zincblende gallium arsenide (space group F-43m), interstitial H atom complexed with an As-on-Ga antisite, charge -1, atom: As with 1 H at 1.57 Å and 4 As at 2.57 to 2.96 Å, part of the defect; r2SCAN ΔSCF (remark: such values missed their lab check; one k-point can split like atoms by about 0.3 eV); core-level As 3d binding-energy shift (relative to the perfect crystal) 0.12 eV; initial-state part of the As 3d shift (relative to the perfect crystal) 0.09 eV; final-state (screening) part of the As 3d shift (relative to the perfect crystal) 0.03 eV